compound & space group & system & functional & remark & result \\
\hline
ordered PbS$_{0.25}$Se$_{0.25}$Te$_{0.5}$ & R3m & - & MACE-MPA-0 (machine-learned potential) & - & C44 30.42 GPa; ν$_H$ 0.281; polycrystalline longitudinal sound velocity 2.995 km/s; polycrystalline transverse sound velocity 1.652 km/s; Debye temperature Θ$_D$ from the average sound velocity 172.7 K \\
CaCd$_2$GaAl & C2 & - & r²SCAN+D3(BJ)-ATM & - & DOS within ~0.4 eV of E$_F$ 0.317 states/eV per atom \\
KNa$_2$LaI$_6$ & R3 & (0001) plane strained biaxially by +1% & PBEsol & - & E$_{strain}$ 0.421 meV/atom; average in-plane normal stress (+ tensile, − compressive) 0.159 GPa \\
Rb2ZnCl2Br2 & I4/mmm & - & LDA & - & Debye temperature Θ$_D$ from the average sound velocity 169.5 K \\
PdCu & P4/mmm & in the AuCu lattice & HSE06 & without LO-TO splitting & highest phonon wavenumber at q = 0 (without LO–TO splitting) 175 1/cm \\
La4Pt2Cu3Ag3 & Fmm2 & - & r2SCAN & - & E$_{form}$ -0.51 eV per atom \\
VRhSb & F$\bar{4}$3m & under 2.5 GPa pressure & SCAN & - & net spin moment 0.33 μB per atom \\
Co2ZnSn & Fm-3m & - & r2SCAN & - & length of lattice vector a 5.955 angstrom; ρ 9.497 g/cm³; mean NN distance 2.579 angstrom; distance from cobalt to the closest atom in its first coordination shell 2.579 angstrom; longest Co–X distance (X = first-shell neighbor) 2.579 angstrom \\
ordered MgS$_{0.8}$Se$_{0.2}$ & R3m & - & PBEsol & - & lowest zone-center optical phonon frequency (negative if imaginary) 40.79 1/cm; direction-averaged optical dielectric constant 4.279; zero-frequency electronic refractive index (directional average) 2.068; optical anisotropy Δn (n$_e$ − n$_o$) -0.004 \\
SrGaAlS$_4$ & P4/nbm & - & HSE06 & - & calculated bandgap energy 3.75 eV \\
YZrIn & P63/mmc & - & MS1 & - & E$_{form}$ -0.31 eV per atom \\
Zr$_2$Ti$_2$CoIrSi$_4$ & C222 & - & PBEsol & - & net spin moment 0.10 μB per atom \\
Cd5S2Te3 & Imm2 & - & optB88-vdW & - & calculated bandgap energy 0.25 eV \\
CaAl2TiO6 & R-3 & - & r2SCAN & - & lowest zone-center optical phonon frequency (negative if imaginary) 148.2 1/cm; average lattice thermal conductivity at 300 K 8.601 W/(m·K); lattice thermal conductivity perpendicular to the c axis at 300 K 10.56 W/(m·K); isotropic average of the lattice thermal conductivity tensor at 300 K in the absence of isotopic disorder 8.659 W/(m·K) \\
Zr2Nb2VN5 & P3m1 & - & HISS & - & DOS within ~0.2 eV of E$_F$ 0.286 states/eV per atom \\
CoCu$_2$ & P$\bar{3}$m1 & - & r2SCAN & - & net spin moment 0.57 μB per atom \\
Sr$_2$Se$_3$ & I4$_1$md & under 4 GPa pressure & LDA & - & average volume per atom 24.4 Å^3/atom \\
LiPd$_2$Au$_9$ & P$\bar{3}$m1 & - & LDA & - & average volume per atom 15.8 Å^3/atom \\
Ti3Nb2AlRu6 & C2/m & - & BLYP & doubtful: it includes the strain energy of another functional's geometry & formation energy referenced to the P4/mmm phases of TiNbRu$_2$ and TiAlRu$_2$ -56.60 meV/atom \\
ZrSnO$_4$ & Cmmm & under 4 GPa pressure & optB88-vdW & without LO-TO splitting & highest phonon wavenumber at q = 0 (without LO–TO splitting) 764 1/cm \\
NbZn$_2$Ga & P4/mmm & [100] axis strained uniaxially by -0.75% & HSE06 & - & lowest zone-center optical phonon frequency (negative if imaginary) 155.5 1/cm \\
Nb2Co & I4/mcm & -1.5% biaxial strain in the (110) plane & HSE06 & - & DOS within ~0.2 eV of E$_F$ 0.587 states/eV per atom; E$_{strain}$ 4.179 meV/atom; average in-plane normal stress (+ tensile, − compressive) -3.238 GPa \\
Rb$_2$HfClBr$_5$ & I4mm & - & r²SCAN+D3(BJ) & - & average volume per atom 32.5 Å^3/atom \\
MgCd$_2$STe$_2$ & C2 & - & LDA & doubtful & average volume per atom 26.8 Å^3/atom \\